Simulation summary

crystal  space group  case  theory  remark  result
Co6Nb4Ta3  R-3m, No. 166  -0.75% biaxial strain in the (0001) plane  r²SCAN  -  calculated E_gap 0.00 eV
Na5H4F  R-3m, No. 166  +1% biaxial strain in the (0001) plane  HSE  -  calculated E_gap 4.76 eV
TaPt  Pm-3m  -  MACE-MPA-0 (machine-learned potential)  -  formation energy -0.32 eV/atom
InScN2  P-3m1  on the lattice of GaScN2  HLE16  doubtful  average electron effective mass 0.29 m0
Ga5InAsSb5  P3m1, No. 156  -  PBEsol0  -  calculated E_gap 1.14 eV
BiSrSbB2O7  R3, No. 146  -  r²SCAN  -  volume 13.4 Å^3/atom
SnHf4S9Se  P3m1, No. 156  -  PBEsol0  -  calculated minimum direct energy gap 2.861 eV
InSbP2O8  C2/m, No. 12  -  HSE  -  formation energy -1.90 eV/atom